r²SCAN+rVV10 gives the band of the bend of SiH bonded to three Si (2 modes per cell) at the reacting site before the step BH3(g) + H* → BH2* + H2(g) (at a surface Ge atom next to Si) on hydrogen-terminated Si(001) 2×1 surface (cell area 2.4 nm²) a harmonic wavenumber (intensity-weighted mean) of 619 cm-1 and a harmonic wavenumber with D in place of H of 459 cm-1.

rev-vdW-DF2 predicts that the band of the Si-O stretch of OH bonded to Hf and Si (mixed with the motion of the slab's own bonds; one mode per cell) at the reacting site after the step O-H* + Hf(OMe)4 → O-Hf(OMe)3* + MeOH on hydroxylated α-cristobalite SiO2(101) (single silanols, 4.9 OH/nm²) (cell area 1.6 nm²) (remark: such values missed their lab check in r2SCAN+rVV10; the product may have lower forms) has a harmonic wavenumber of 822 cm-1.